DFT (PBEsol) predicts that the band of the Si-H stretch of SiH2 bonded to two Si (the lower in wavenumber of 2 such; one mode per cell) at the reacting site before the step Cl* + H* → HCl(g) (with one atom from each of two neighbouring top atoms that aren't dimerised (SiH-Cl and SiH-H); each site atom also has an outer H) on otherwise hydrogen-saturated 2×1 silicon (001) surface (2.4 nm² per periodic cell) has a harmonic frequency of 2084 cm^-1.

r2SCAN+rVV10 gives the band of the Si-H stretch of SiH3 bonded to O (the lower in wavenumber of 2 such; one mode per cell) at the reacting site before the step O-H* + O-SiH3* → (O)2SiH2* + H2 (earlier: SiH3(NiPr2) binds at O-H and loses NiPr2 as HNiPr2) on amorphous SiO2 surface model (OH coverage = 4.1 nm⁻²) (1.5 nm² per periodic cell) (remark: such values missed their lab check in r2SCAN+rVV10; one small patch, and a learned potential made the glass) a harmonic frequency of 2211 cm^-1, a fundamental frequency in the Morse oscillator model of 2132 cm^-1 and a harmonic frequency with H replaced by D of 1582 cm^-1.

r2SCAN+rVV10 gives the band of the symmetric N-H stretch of weakly hydrogen-bonded NH2 bonded to Hf and Si (one mode per cell) at the reacting site after the step N-HfCl3* + NH3 → N-HfCl2(NH2)* + HCl (earlier: HfCl4 binds at N-H and loses Cl as HCl) on β-phase Si3N4 (0001) surface with areal densities of 6.0 NH2/nm² and 6.0 NH/nm² (1.5 nm² per periodic cell) (remark: such values missed their lab check in r2SCAN+rVV10; the product may have lower forms) a harmonic frequency of 3485 cm^-1 and a harmonic frequency with H replaced by D of 2520 cm^-1.

HSE06 at r2SCAN's lattice gives the N–In complex (NO–InHf) in monoclinic HfO2 (No. 14) (charge +4, at a 3-fold site of O, C1 symmetry, local vibrational mode: the highest of 3, mainly a stretch of O-N) (remark: its lab check passed, but had no case like this; the structure may be metastable in r2SCAN) a harmonic vibrational frequency of 1473 cm^-1.

r2SCAN meta-GGA predicts that P on C's site next to interstitial N in 4H-SiC (P63mc) (4H polytype, charge 0, C1 symmetry, local vibrational mode: the 2nd highest of 2 found about its light atoms) (remark: may lie within the host's longitudinal optical band) has a harmonic vibrational frequency of 980 cm^-1, a harmonic LVM frequency (defect nitrogen as ¹⁵N instead of ¹⁴N) of 974 cm^-1 and a wavenumber ν̃ in the harmonic approximation (C-13 rather than C-12 at a site 1.43 Å away from the defect's N) of 969 cm^-1.